Crystal  Space group  System  Functional  Average outward relaxation of the first-neighbor shell around the defect [Å]  Maximum host-atom displacement Δr_max [Å]
BaCaAu2Sb2  P-3m1  neutral Ba vacancy, 24-atom cell  r2SCAN  -0.015  0.087
Sn3Ge4S3Te4  Cm  neutral Ge-site vacancy (site 1 of 4), 42-atom cell  r2SCAN  0.138  0.427
Ru2PtNiAl4  R-3m  neutral Ni antisite on the Al site (next to 6 Al, 1 Ni, 3 Pt and 4 Ru), 32-atom cell  r2SCAN  -0.011  0.045
Y5InAl2  Fmmm  neutral In-site vacancy, 32-atom cell  r2SCAN  0.039  0.228